DFT results

Formula  Space group  Case  Theory  Remark  Result
ErSc3In2N6  P3m1  -  SOGGA  doubtful: the cell isn't fully relaxed  heat of formation -1.2 eV per atom
Cs2KZrOH5  I4mm  -  GGA-PBEsol  -  average volume per atom 20 Å³ per atom
Se1 Te2  R3m, rhombohedral  (0001) plane strained biaxially by -1.2%  MN15  -  theoretical band gap Eg 1.8 eV
Na1 Sc1 Te2  P-421m, tetragonal  -  PET-OMAD-S (machine-learned potential)  -  average volume per atom 28 Å³ per atom
Bi1 Ir1 Ti6  Pm-3, cubic  under biaxial strain of +1.5% in the (001) plane, other dimensions fixed  PET-OMat-S (machine-learned potential)  -  lowest Γ-point phonon frequency excluding acoustic modes (imaginary reported as negative) 87.86 cm-1
zircon-type LuVO4  I41/amd  -  GGA-PBEsol  -  heat of formation -3.1 eV per atom
LaScSb  P4/nmm  -  r²SCAN  -  cell length a 4.499 Å; lattice parameter c 8.511 Å; density 5.892 g cm⁻³; mean nearest-neighbor separation 3.147 Å; average distance d_avg from La to the 5 nearest atoms 3.334 Å
Hf3 Se8 W1  P-6m2, hexagonal  -  rVV10  -  compression modulus 40 GPa
InPS2Se2  P1  -  r²SCAN  without LO-TO splitting  ω_max(Γ) 527 cm-1
InGaSTe2  Cc  -0.5% biaxial strain in the (001) plane  evGW@r2SCAN  -  theoretical direct gap Eg,dir 2.573 eV
Au1 Ba1 Cu1  P-6m2, hexagonal  -  vdW-DF2  -  theoretical band gap Eg 0.0 eV
Co2 Nb1 Zn1  Fm-3m, cubic  under biaxial strain of +2.4% in the (001) plane, other dimensions fixed  GGA-PBEsol  -  magnetic moment per atom 0.3 Bohr magnetons per atom